First-principles data

[hybrid DFT (HSE06)] YHf2N3, (11-20)-cut slab, with a thickness of about 10 Å, orientation given in the ordered crystal's own axes: calculated energy gap = 0.00 eV
[HSE06+D3] In2Po5 [#12]: calculated energy gap = 0.75 eV
[DFT (r2SCAN)] Y5AuTe4 [I4/m], (001) surface, 9.1 Å film: calculated energy gap = 0.00 eV
[hybrid DFT (HSE06)] LiNi2Si, (110)-cut slab, thickness ~10 Å, Mg replacing the outermost Li atoms: calculated energy gap = 0.00 eV